Computed values

* LiNbO3-type LiTaO3, Cu interstitial (Cu_{i}): HSE06 (remark: the guest may have taken a host atom's site; this charge state isn't settled) minimum Cu–O interatomic distance in charge state +5 1.97 angstrom, minimum Cu–O interatomic distance in charge state +3 1.99 angstrom, minimum Cu–O interatomic distance in charge state +2 1.98 angstrom, minimum Cu–O interatomic distance in charge state +1 2.00 angstrom